Simulation summary

Q: What does r2SCAN+rVV10 give for cubic TaRhSn (space group #216)?
A: The density is 11.55 g/cm³, the energy above competing phases is -94 meV/atom and the cohesive energy is 6.34 eV/atom.

Task: estimate the r²SCAN result for Mg7Pd (space group P21/m).
Answer: density 2.84 g/cm³, energy above competing phases 54 meV/atom, cohesive energy 2.17 eV/atom and states at Fermi level 0.27 per eV per atom

Q: What does GGA-PBE give for YNiAl4Si2 (space group R-3m)?
A: The density is 3.54 g/cm³, the energy above competing phases is -5 meV/atom, the cohesive energy is 4.43 eV/atom and the states at Fermi level is 0.24 per eV per atom.

Task: estimate the r²SCAN result for trigonal cesium hexafluorozirconate (space group #164).
Answer: density 4.42 g/cm³, energy above competing phases -37 meV/atom and cohesive energy 5.05 eV/atom

Task: estimate the GGA-PBE result for wolframite-type iron(II) tungstate.
Answer: density 7.48 g/cm³ and cohesive energy 6.07 eV/atom
In the lab, it shows a density of 7.5 g/cm³ (ferberite, natural mineral).

Task: estimate the r²SCAN result for orthorhombic Hf3Ni2Ru3B2 (space group #55).
Answer: density 12.19 g/cm³, cohesive energy 6.64 eV/atom and states at Fermi level 0.32 per eV per atom

Q: What does r2SCAN+U give for rhombohedral sodium hexafluorocobaltate(III) (space group #148) (no spin)?
A: The density is 3.19 g/cm³.

Task: estimate the r2SCAN+U result for monoclinic chromium(III) arsenate (space group #14).
Answer: density 5.54 g/cm³

Q: What does r²SCAN give for tetragonal CsMgAs (space group #129)?
A: The density is 4.13 g/cm³, the energy above competing phases is -144 meV/atom and the cohesive energy is 2.59 eV/atom.

Task: estimate the GGA-PBEsol result for rhombohedral ScBeCH (space group #166).
Answer: density 3.11 g/cm³ and states at Fermi level 0.11 per eV per atom

Task: estimate the r²SCAN result for rhombohedral Pa3Co2 (space group #148).
Answer: density 14.06 g/cm³, energy above competing phases 16 meV/atom, cohesive energy 5.88 eV/atom and states at Fermi level 1.15 per eV per atom

Task: estimate the r2SCAN+rVV10 result for trigonal lithium strontium aluminum fluoride (space group #163).
Answer: density 3.48 g/cm³, energy above competing phases 7 meV/atom and cohesive energy 5.30 eV/atom
In the lab, LiSrAlF6 (P-31c) shows a density of 3.45 g/cm³ (trigonal, 300 K).